Simulation summary

Within PBEsol, a (001) film of CaO2 (about 14 Å thick, with Sr for the outermost Ca) is found to have a mean distance to the closest neighbouring atom of 1.780 Å, a thickness d from the bottommost to the topmost atom of 11.49 Å and a substituent–host nearest-neighbor distance in the film of 2.401 Å. The (100) surface of ZrNbNO3 in P21 (10.0 Å film) was studied in HSE06, where its mean distance to the closest neighbouring atom equals 1.974 Å, its slab thickness between the outermost nuclei equals 9.250 Å and its minimum nearest-neighbour distance equals 1.836 Å. A (110)-oriented slab of Al$_{2}$Ca$_{4}$N (≈8-Å-thick layer with the outermost Ca substituted by Sr, indices in the ordered crystal's lattice basis) was studied in PBEsol, where its mean distance to the closest neighbouring atom equals 2.427 Å, its thickness d from the bottommost to the topmost atom equals 7.914 Å and its substituent–host nearest-neighbor distance in the film equals 2.308 Å. The (10-10) surface of Nb2PtGa3 in P63/mmc (13.4 Å film) was studied in r²SCAN, where its mean distance to the closest neighbouring atom equals 2.597 Å, its slab thickness between the outermost nuclei equals 12.44 Å and its minimum nearest-neighbour distance equals 2.363 Å. The (100) surface of HfAu5 in C2/m (4.4 Å film) was studied in r²SCAN, where its mean distance to the closest neighbouring atom equals 2.862 Å, its slab thickness between the outermost nuclei equals 2.891 Å and its minimum nearest-neighbour distance equals 2.844 Å. Within r²SCAN, AgCuZn$_{2}$(1 0 0) surface in I$\bar{4}$m2 (5.6 Å slab) is found to have a mean distance to the closest neighbouring atom of 2.611 Å, a slab thickness between the outermost nuclei of 3.843 Å and a minimum nearest-neighbour distance of 2.506 Å. Within r²SCAN, AlSc$_{5}$Zn$_{4}$(1 1 0) surface in P4/mmm (9.3 Å slab) is found to have a mean distance to the closest neighbouring atom of 2.843 Å, a slab thickness between the outermost nuclei of 7.332 Å and a minimum nearest-neighbour distance of 2.809 Å. Al$_{3}$Mg$_{3}$RhSi$_{2}$(10$\bar{1}$0) surface in P$\bar{6}$2m (17.4 Å slab) was studied in r²SCAN, where its mean distance to the closest neighbouring atom equals 2.594 Å, its slab thickness between the outermost nuclei equals 15.96 Å and its minimum nearest-neighbour distance equals 2.496 Å. The (110) surface of Ni2CuSb in Fm-3m (8.3 Å film) was studied in r²SCAN, where its mean distance to the closest neighbouring atom equals 2.477 Å, its slab thickness between the outermost nuclei equals 7.067 Å and its minimum nearest-neighbour distance equals 2.458 Å. Within r2SCAN+D3(BJ), a 2D sheet of Mo$_{4}$S$_{4}$Se$_{6}$W in Cm (N = 2 layers) is found to have a mean distance to the closest neighbouring atom of 2.449 Å, a thickness d from the bottommost to the topmost atom of 9.915 Å and a mean spacing of neighbouring layers of 6.441 Å. Within r²SCAN, the (100) surface of Au4InSnSb2 in I4/mmm (14.1 Å film) is found to have a mean distance to the closest neighbouring atom of 2.801 Å, a slab thickness between the outermost nuclei of 11.52 Å and a minimum nearest-neighbour distance of 2.737 Å. A (100)-oriented slab of Al$_{2}$Ba$_{3}$Sn$_{2}$ (thickness ~11 Å, Cd replacing the outermost Al atoms) was studied in PBEsol, where its mean distance to the closest neighbouring atom equals 3.074 Å, its thickness d from the bottommost to the topmost atom equals 9.685 Å and its substituent–host nearest-neighbor distance in the film equals 2.931 Å. C$_{4}$HfMoTa$_{2}$(0 1 0) surface in C2/m (6.3 Å slab) was studied in r²SCAN, where its mean distance to the closest neighbouring atom equals 2.087 Å, its slab thickness between the outermost nuclei equals 4.739 Å and its minimum nearest-neighbour distance equals 2.025 Å. Within PBEsol, a (110)-oriented slab of Cu$_{2}$Mg$_{3}$Rh (thickness ~9 Å, Zn replacing the outermost Mg atoms) is found to have a mean distance to the closest neighbouring atom of 2.529 Å, a thickness d from the bottommost to the topmost atom of 6.648 Å and a substituent–host nearest-neighbor distance in the film of 2.425 Å. Within PBEsol, a (010) film of La3RuSn (about 7 Å thick (on the ordered crystal's own axes), with Ce for the outermost La) is found to have a mean distance to the closest neighbouring atom of 2.592 Å, a thickness d from the bottommost to the topmost atom of 6.114 Å and a substituent–host nearest-neighbor distance in the film of 2.164 Å. Within r²SCAN, N$_{3}$Sc$_{2}$Zr(0 0 1) surface in Immm (14.3 Å slab) is found to have a mean distance to the closest neighbouring atom of 2.186 Å, a slab thickness between the outermost nuclei of 12.56 Å and a minimum nearest-neighbour distance of 2.119 Å. Within PBEsol, a (001)-oriented slab of O$_{3}$Y$_{2}$ (thickness ~13 Å, Sc replacing the outermost Y atoms) is found to have a mean distance to the closest neighbouring atom of 2.134 Å, a thickness d from the bottommost to the topmost atom of 11.43 Å and a substituent–host nearest-neighbor distance in the film of 1.960 Å. Within r²SCAN, CoGe$_{4}$La$_{2}$Pt(0 1 0) surface in Amm2 (8.6 Å slab) is found to have a mean distance to the closest neighbouring atom of 2.558 Å, a slab thickness between the outermost nuclei of 6.889 Å and a minimum nearest-neighbour distance of 2.295 Å. Within r²SCAN, Au$_{5}$Ba(10$\bar{1}$0) surface in P6/mmm (8.0 Å slab) is found to have a mean distance to the closest neighbouring atom of 2.844 Å, a slab thickness between the outermost nuclei of 6.586 Å and a minimum nearest-neighbour distance of 2.658 Å. Within r²SCAN, FeHTi in Pmma is found to have a mean distance to the closest neighbouring atom of 1.865 Å and a mean separation ⟨d⟩ between titanium and its 4 closest neighbors of 2.127 Å. Within PBEsol, a (10$\bar{1}$0)-oriented slab of MoTa$_{2}$W$_{9}$ (roughly 8 Å in thickness, a {211} face of the cubic parent, outermost tungsten substituted with rhenium) is found to have a mean distance to the closest neighbouring atom of 2.575 Å, a thickness d from the bottommost to the topmost atom of 6.337 Å and a substituent–host nearest-neighbor distance in the film of 2.499 Å. Within PBEsol, the (110) surface of Ir2Ni5Ga in Fmmm (6.3 Å film) is found to have a mean distance to the closest neighbouring atom of 2.504 Å, a slab thickness between the outermost nuclei of 4.441 Å and a minimum nearest-neighbour distance of 2.468 Å. Within r²SCAN, Al$_{2}$GaInP$_{2}$Sb$_{2}$(0 1 0) surface in Cm (4.1 Å slab) is found to have a mean distance to the closest neighbouring atom of 2.402 Å, a slab thickness between the outermost nuclei of 3.768 Å and a minimum nearest-neighbour distance of 2.288 Å. AgLaYZn(1 1 0) surface in F$\bar{4}$3m (15.5 Å slab) was studied in r²SCAN, where its mean distance to the closest neighbouring atom equals 3.077 Å, its slab thickness between the outermost nuclei equals 13.41 Å and its minimum nearest-neighbour distance equals 3.016 Å. Al$_{2}$Ga$_{2}$InN$_{5}$(1 1 0) surface in I4mm (4.3 Å slab) was studied in HSE06, where its mean distance to the closest neighbouring atom equals 1.998 Å, its slab thickness between the outermost nuclei equals 2.405 Å and its minimum nearest-neighbour distance equals 1.948 Å. Within PBEsol, a (010) film of Sc6Zn5Sn (about 7 Å thick ({110} on the underlying cubic axes), with Mg for the outermost Sc) is found to have a mean distance to the closest neighbouring atom of 2.844 Å, a thickness d from the bottommost to the topmost atom of 5.054 Å and a substituent–host nearest-neighbor distance in the film of 2.868 Å. Al$_{5}$Ni$_{3}$PtRu(1 1 0) surface in P4mm (8.4 Å slab) was studied in r²SCAN, where its mean distance to the closest neighbouring atom equals 2.466 Å, its slab thickness between the outermost nuclei equals 6.508 Å and its minimum nearest-neighbour distance equals 2.369 Å. The (110) surface of Mg2La3In4 in C2/m (9.0 Å film) was studied in r²SCAN, where its mean distance to the closest neighbouring atom equals 3.048 Å, its slab thickness between the outermost nuclei equals 7.317 Å and its minimum nearest-neighbour distance equals 2.830 Å. Within r²SCAN, COTi$_{2}$(1 1 0) surface in I4$_{1}$/amd (9.0 Å slab) is found to have a mean distance to the closest neighbouring atom of 2.033 Å, a slab thickness between the outermost nuclei of 7.589 Å and a minimum nearest-neighbour distance of 1.978 Å. Co$_{2}$Cu$_{5}$(1 0 0) surface in Immm (6.1 Å slab) was studied in r²SCAN, where its mean distance to the closest neighbouring atom equals 2.434 Å, its slab thickness between the outermost nuclei equals 4.898 Å and its minimum nearest-neighbour distance equals 2.334 Å. MgSc$_{2}$YZn$_{4}$(10$\bar{1}$0) surface in R$\bar{3}$m (4.1 Å slab) was studied in r²SCAN, where its mean distance to the closest neighbouring atom equals 2.758 Å, its slab thickness between the outermost nuclei equals 3.322 Å and its minimum nearest-neighbour distance equals 2.632 Å. Within PBEsol, the (111) surface of Co in Fm-3m (14.0 Å film) is found to have a mean distance to the closest neighbouring atom of 2.417 Å, a slab thickness between the outermost nuclei of 11.91 Å and a minimum nearest-neighbour distance of 2.399 Å.